First-principles data

Q: What does r2SCAN+rVV10 give for Cs2Sc2TiSe6 (No. 12)?
A: The average Cs Bader charge is 0.80 e, the average Sc Bader charge is 1.80 e, the average Ti Bader charge is 1.79 e and the average Se Bader charge is -1.16 e.

Task: estimate the r2SCAN meta-GGA result for La7Os4C9 (No. 12).
Answer: average La Bader charge 1.58 e, average Os Bader charge -0.18 e and average C Bader charge -1.15 e

Task: estimate the r2SCAN meta-GGA result for HfTaNiSi2 (No. 12).
Answer: average Hf Bader charge 1.57 e, average Ta Bader charge 0.99 e, average Ni Bader charge -0.99 e and average Si Bader charge -0.79 e

Task: estimate the r2SCAN meta-GGA result for YFeCuSi2 (No. 119).
Answer: average Y Bader charge 1.70 e, average Fe Bader charge -0.17 e, average Cu Bader charge -0.41 e and average Si Bader charge -0.56 e

Q: What does r2SCAN meta-GGA give for ordered Zn2Ga0.5Al2.5 (No. 12)?
A: The average Zn Bader charge is -0.49 e, the average Ga Bader charge is -0.73 e and the average Al Bader charge is 0.54 e.

Task: estimate the r2SCAN+rVV10 result for KMgSbTe3 (No. 11).
Answer: average K Bader charge 0.81 e, average Mg Bader charge 1.59 e, average Sb Bader charge 0.68 e and average Te Bader charge -1.03 e

Task: estimate the r2SCAN meta-GGA result for CaZrIr (No. 129).
Answer: average Ca Bader charge 1.33 e, average Zr Bader charge 1.39 e and average Ir Bader charge -2.72 e

Task: estimate the r2SCAN+rVV10 result for K8TiP4 (No. 227).
Answer: average K Bader charge 0.73 e, average Ti Bader charge 1.53 e and average P Bader charge -1.83 e

Q: What does r2SCAN meta-GGA give for Sr2Ir2Ga (No. 15)?
A: The average Sr Bader charge is 1.31 e, the average Ir Bader charge is -1.39 e and the average Ga Bader charge is 0.16 e.

Q: What does r2SCAN meta-GGA give for Zr2Co3Zn (R-3m)?
A: The average Zr Bader charge is 1.33 e, the average Co Bader charge is -0.69 e and the average Zn Bader charge is -0.58 e.

Q: What does r2SCAN meta-GGA give for LaCrAl4 (No. 51)?
A: The average La Bader charge is 1.20 e, the average Cr Bader charge is -1.62 e and the average Al Bader charge is 0.10 e.

Q: What does r2SCAN meta-GGA give for TiCo6Zn5 (No. 10)?
A: The average Ti Bader charge is 1.34 e, the average Co Bader charge is -0.25 e and the average Zn Bader charge is 0.03 e.

Q: What does r2SCAN meta-GGA give for Ce2AsON (No. 156)?
A: The average Ce Bader charge is 1.99 e, the average As Bader charge is -1.23 e, the average O Bader charge is -1.26 e and the average N Bader charge is -1.49 e.

Task: estimate the r2SCAN+rVV10 result for Ba2PrInSe5 (No. 36).
Answer: average Ba Bader charge 1.46 e, average Pr Bader charge 1.86 e, average In Bader charge 1.09 e and average Se Bader charge -1.18 e

Task: estimate the r2SCAN+rVV10 result for C7H7CuINO (No. 19).
Answer: average N Bader charge -1.31 e, average H Bader charge 0.08 e, average Cu Bader charge 0.46 e, average C Bader charge 0.27 e, average O Bader charge -1.19 e and average I Bader charge -0.45 e

Task: estimate the r2SCAN meta-GGA result for CaRuSn4 (No. 140).
Answer: average Ca Bader charge 1.36 e, average Ru Bader charge -0.89 e and average Sn Bader charge -0.12 e

Q: What does r2SCAN meta-GGA give for La2MgRh2 (P4/mbm)?
A: The average La Bader charge is 1.29 e, the average Mg Bader charge is 1.05 e and the average Rh Bader charge is -1.81 e.

Task: estimate the r2SCAN meta-GGA result for SmP5O14 (P21/c).
Answer: average Sm Bader charge 2.44 e, average P Bader charge 3.88 e and average O Bader charge -1.56 e

Q: What does r2SCAN meta-GGA give for ScMnCoP2 (I-4m2)?
A: The average Sc Bader charge is 1.62 e, the average Mn Bader charge is 0.26 e, the average Co Bader charge is -0.14 e and the average P Bader charge is -0.87 e.

Q: What does r2SCAN meta-GGA give for MnRh4Al3 (No. 47)?
A: The average Mn Bader charge is 0.84 e, the average Rh Bader charge is -1.74 e and the average Al Bader charge is 2.04 e.

Task: estimate the r2SCAN meta-GGA result for LaNi2Ge2 (No. 129).
Answer: average La Bader charge 1.54 e, average Ni Bader charge -0.41 e and average Ge Bader charge -0.36 e

Q: What does r2SCAN meta-GGA give for Y2CuAg (Amm2)?
A: The average Y Bader charge is 1.55 e, the average Cu Bader charge is -1.45 e and the average Ag Bader charge is -1.64 e.

Q: What does r2SCAN+U give for Ca2CrVO7 (Cm)?
A: The average Ca Bader charge is 1.65 e, the average Cr Bader charge is 2.15 e, the average V Bader charge is 2.30 e and the average O Bader charge is -1.11 e.

Task: estimate the r2SCAN meta-GGA result for Sr4AuIn (No. 62).
Answer: average Sr Bader charge 1.17 e, average Au Bader charge -2.42 e and average In Bader charge -2.27 e

Q: What does r2SCAN meta-GGA give for YbGa2 (P63/mmc)?
A: The average Yb Bader charge is 1.29 e and the average Ga Bader charge is -0.65 e.

Q: What does r2SCAN+rVV10 give for LaCuSe2 (P3m1)?
A: The average La Bader charge is 1.77 e, the average Cu Bader charge is 0.38 e and the average Se Bader charge is -1.07 e.

Q: What does r2SCAN+rVV10 give for Ba2MgSnTe5 (Cmc21)?
A: The average Ba Bader charge is 1.40 e, the average Mg Bader charge is 1.62 e, the average Sn Bader charge is 0.77 e and the average Te Bader charge is -1.04 e.

Task: estimate the r2SCAN meta-GGA result for BiGeF5 (No. 1).
Answer: average Bi Bader charge 2.30 e, average Ge Bader charge 1.53 e and average F Bader charge -0.77 e

Q: What does r2SCAN meta-GGA give for PbMgCd2F8 (No. 10)?
A: The average Pb Bader charge is 1.63 e, the average Mg Bader charge is 1.80 e, the average Cd Bader charge is 1.51 e and the average F Bader charge is -0.81 e.

Q: What does r2SCAN meta-GGA give for EuMn2As2 (No. 164)?
A: The average Eu Bader charge is 1.39 e, the average Mn Bader charge is 0.83 e and the average As Bader charge is -1.52 e.

Q: What does r2SCAN+rVV10 give for C7H12N6 (P-1)?
A: The average C Bader charge is 0.48 e, the average H Bader charge is 0.21 e and the average N Bader charge is -0.98 e.

Task: estimate the r2SCAN meta-GGA result for Ba2PdAg (No. 11).
Answer: average Ba Bader charge 1.13 e, average Pd Bader charge -1.33 e and average Ag Bader charge -0.94 e